DFT results

formula; space group; theory; magnetization M [μB/atom]
MgBe3Se4; Pm, No. 6; r2SCAN+rVV10; 0.00
Cs20Ag2Cu8GeNb8MoTe40; C2, No. 5; DFT-r2SCAN; 0.00
CsYScThTe2; P4mm, No. 99; DFT-r2SCAN; 0.00
Ti13C12Bi; P3m1, No. 156; DFT-r2SCAN; 0.00
K2HgSe2; C2/m, No. 12; r2SCAN+rVV10; 0.00
Sr16Ti15PoO48; P-1, No. 2; DFT-HSE06; 0.00
Na6HfSn2S9; C2/m; r2SCAN+rVV10; 0.00
Ta2VRe3; P63/mmc, No. 194; DFT-r2SCAN; 0.00